With optB88-vdW//rev-vdW-DF2, we obtain for the dissociation of adsorbed CHCCHC into adsorbed CCHCC and H on Ir(100) (remark: the same calculation in rev-vdW-DF2 missed its lab check) a forward activation barrier from the adsorbed reactant of 1.09 eV.
Calculations on CH3NC(CH3)NCH2* dissociation to CH3NC(CH3)NCH* + H* on the CoSi2(110) surface exposing both Co and Si with r²SCAN+rVV10//rev-vdW-DF2 (remark: the same calculation in rev-vdW-DF2 missed its lab check) yield a forward activation barrier from the adsorbed reactant of 0.87 eV and a saddle-point energy with respect to the gaseous reactant of -2.87 eV.